| formula | space group | system | method | remark | result |
|---|---|---|---|---|---|
| La4Mg | I4/m | - | r2SCAN | - | bulk modulus 29 GPa |
| Tb2Ni2In | Cmmm | - | isotropic Eliashberg theory in r2SCAN | - | isotropic Eliashberg Tc (r2SCAN, SOC-corrected where applicable) 0.0 K |
| Ca3VN3 | Cmcm | temperature: 300, mass of: V, mass: 181.0 | Boltzmann equation in the hybrid HSE06, with V's mass set to 181 | - | average κL at room temperature (HSE06 BTE, one element's mass modified) 6.45 W m-1 K-1; phonon thermal conductivity κph in the best heat-conducting direction at room temperature from HSE06 Boltzmann transport, with the mass of one atomic species altered 7.45 W m-1 K-1; lowest directional κL at room temperature from the HSE06 phonon Boltzmann transport equation with one element's mass modified 5.71 W m-1 K-1; lattice thermal conductivity anisotropy ratio κ_max/κ_min at room temperature (BTE, HSE06, one element's mass changed) 1.31; average κL without isotope scattering at room temperature (HSE06 BTE, one element's mass modified) 6.49 W m-1 K-1; phonon ⟨Γ/ω⟩ at room temperature (HSE06, BTE, modified mass for one element) 1.78 % |
| chalcopyrite lithium indium selenide | - | - | r2SCAN | - | maximum directional lattice thermal conductivity at room temperature from the Boltzmann transport equation with r2SCAN 8.55 W m-1 K-1 |
| NdGaSb2 | I-42d | - | Boltzmann equation in r2SCAN+rVV10 | without scattering by electrons; metallic, and in good metals electrons carry most of the heat; the lattice part leaves out scattering by electrons, so may be too high | r2SCAN Boltzmann-transport lattice thermal conductivity anisotropy (highest/lowest direction) at room temperature 2.84; lowest principal lattice thermal conductivity at room temperature from the phonon Boltzmann equation with r2SCAN force constants 1.66 W m-1 K-1; average lattice thermal conductivity at room temperature (r2SCAN+rVV10) 3.7 W m-1 K-1 |
| (110)-oriented In2BiAs surface | I-42d | - | r2SCAN+rVV10 | - | ionisation energy 4.7 eV |
| LiGaS2 | Pna21 | gap: G0W0, wavelength: 589, thickness: 500 | r2SCAN with independent particles and G0W0's gap | - | spread in the absorption edge across light polarizations 0.18 eV; α(589 nm) 0.00 per μm; photovoltaic efficiency limit for an absorber thickness of 500 nm 0.0 %; independent-particle electronic dielectric constant 4.33; Abbe value 26.9 |
| Ag2InBS4 | I-4 | - | HSE06 with independent particles | - | HSE06 high-frequency dielectric constant in the independent-particle approximation 5.94; absorption coefficient α at λ = 248 nm from the HSE06 band structure 50.03 per μm |
| SnTe2 | I-42d | - | HSE06+D3 | - | net spin moment 0.0 μB/atom |
| ZnIn2GeN4 | I-42m | - | r2SCAN | - | mass density 6.57 g/cm3; energy relative to the most stable decomposition products 47 meV atom⁻¹; atomisation energy per atom 3.83 eV/atom |
| CaY3In4 | R-3m | - | r2SCAN+rVV10 | - | shear modulus G 27 GPa; Young's modulus 69 GPa |
| MnGa2Se4 | I-4 | (101) surface | r2SCAN | may be polar | surface energy per unit area 0.5 J/m² |